DFT-PBEsol predicts that SrMgHfTiO6 (F-43m) has an E_form of -2.94 eV/atom.
LDA (VWN) gives Mg2O3Zn (P-3m1) (-2.4% uniaxial strain along [0001]) a theoretical minimum direct band gap of 3.110 eV.
DFT-PBE gives GeO8Si3 (P3) (remark: doubtful: it includes the strain energy of another functional's geometry) an E_form of -2.48 eV/atom.
DFT-r2SCAN predicts that N5Ti3V2 (R-3m) (+3% uniaxial strain along [0001], other dimensions held) (remark: doubtful) has a N(E) within ~0.2 eV of E_F of 0.510 states/eV per atom and an E_strain of 12.92 meV atom⁻¹.
PET-OMAD-S (machine-learned potential) predicts that AlInN3Sc (C2/c) has a B_0 of 195 GPa.
DFT-PBEsol gives tetragonal Ruddlesden-Popper Hf2O7Sr3 a cell length a of 4.086 Å, a c-axis length of 20.78 Å, a calculated density of 7.005 g/cm3, a nearest-neighbor distance averaged over all atoms of 2.176 Å, a shortest Hf nearest-neighbour distance of 2.043 Å and a largest Hf–ligand distance in the first coordination shell of 2.070 Å.
DFT-PBE predicts that AgCsO (I4/mmm) (+2% biaxial strain in the (001) plane) has an E_strain of 2.614 meV atom⁻¹ and a ⟨σ_∥⟩ (tension positive) of 0.695 GPa.
SevenNet-l3i5 (machine-learned potential) predicts that Ag2AsNaS4 (I-42m) has a lowest zone-centre optic mode frequency (negative when imaginary) of 31.82 cm⁻¹.